Simulation summary

Within optPBE-vdW, a neutral Au vacancy (site 1 of 3) in Sr2Au4InSi3 (space group P-4m2) (30-atom cell, from the pure elements) (remark: doubtful: it includes the strain energy of another functional's geometry) is found to have an E_form of 1.0 eV.
rhombohedral Hf2 Se6 V1 (space group R-3) was studied in DFT (LDA), where its heat of formation equals -1.1 eV per atom.
Within DFT-PBEsol, orthorhombic Ag2 Mg1 Se4 Te1 (110) (space group Imma) (5.6 Å film) is found to have an E_vac − E_CBM of 4.6 eV.
Within r²SCAN+rVV10, an ultrathin sheet of monoclinic Mn1 Se4 Sn1 (space group C2/m) (1 layer) is found to have a net spin moment of 0.5 μB/atom.
orthorhombic Al5 Ba1 Ni1 Pt1 (100) (space group Imm2) (6.2 Å film) was studied in SevenNet-0 (machine-learned potential), where its specific surface energy equals 0.9 J/m².
Within DFT-HSE06, triclinic Ge1 P4 Ru1 Sn3 (space group P1) is found to have an energy relative to the composition-weighted average of Ge4RuP4 and Sn4RuP4 in their P1 forms of 27.22 meV atom⁻¹.
orthorhombic Pd3 V2 (space group Cmcm) was studied in MEAM (force field), where its cell volume per atom equals 14 A^3/atom.
tetragonal indium phosphide (100) (space group P4_2/mnm) (10.8 Å film) was studied in PET-OMat-S (machine-learned potential), where its specific surface energy equals 0.4 J/m². When InP (F-43m) is measured, the surface energy is 0.86 J/m² ((110) face, fracture surface energy).
Lu_La in orthorhombic lanthanum indate (1 in 8) was studied in HISS, where its computed maximum gap around the Fermi energy equals 5.277 eV and its computed HOMO-LUMO gap equals 5.277 eV.
Within DFT-r2SCAN, orthorhombic Ga2 La1 Pt1 (001) (space group Cmcm) (8.6 Å film) is found to have an average nearest-neighbour interatomic distance of 2.664 Å, a height difference between the highest and lowest nuclei in the film of 6.626 Å and a shortest interatomic contact of 2.451 Å.
Within r²SCAN+D3(BJ)+SOC, neutral Vac_Si in tetragonal Nb2 Si2 Ta1 (space group P4/mbm) (30-atom cell, from the pure elements) is found to have an E_form of 2.3 eV.
Within DFT-HSE06, orthorhombic Bi2 Ca3 H1 Na1 (100) (space group Immm) (4.6 Å film) (remark: doubtful: it includes the strain energy of another functional's geometry) is found to have a specific surface energy of 0.6 J/m².
Ga_Co (10-fold site) in orthorhombic Co2 Ge2 Ni1 (space group Pmma) (1 in 12) was studied in DFT-r2SCAN (remark: doubtful: it includes the strain energy of another functional's geometry), where its substitution energy equals 0.8 eV.
A neutral Pd-on-V antisite (next to 8 Pd and 4 V) in V3Pd5 (space group Cmmm) (32-atom cell) was studied in PBEsol+DMFT (remark: doubtful: the result may owe much to the strain of another method's geometry), where its maximum dynamically screened moment of a d shell in the paramagnetic state equals 1.538 Bohr magnetons and its instantaneous d-shell moment (maximum over sites) equals 2.409 Bohr magnetons.
Within mTASK, β-lanthanum disulfide is found to have a computed maximum gap around the Fermi energy of 1.748 eV and a computed HOMO-LUMO gap of 1.748 eV.
Se_Te in trigonal Ru1 Sc6 Te2 (space group P31m) (1 in 6) was studied in DFT-r2SCAN, where its density of states N(E) averaged over approximately EF ± 0.4 eV equals 0.865 states/eV per atom.